Calculated properties

BaMg₃(P₂O₇)₂ (P2₁/c) by r2SCAN -> E_hull 0.0 meV per atom, cohesive energy 5.59 eV per atom, D_calc 3.53 g/cc
β-Ti(H₂PO₄)(PO₄) by HSE06 -> calculated band gap Eg 4.6 eV
C₁₆H₈Br₂O₄ (C2/c) by r2SCAN+rVV10 -> me* (DOS) 5.9 mₑ, conduction-band effective DOS at 300 K 3.6e+20 cm^-3, E_CB2 − E_CB1 0.03 eV, mh* 5.9 mₑ, valence band DOS mass 9.6 mₑ, effective valence band density of states (300 K) 7.5e+20 cm^-3
V12NiAl3 (Pmmm) by r2SCAN -> average Bader volume per V atom 12.8 Å³, average Bader volume per Ni atom 16.1 Å³, average Bader volume per Al atom 14.4 Å³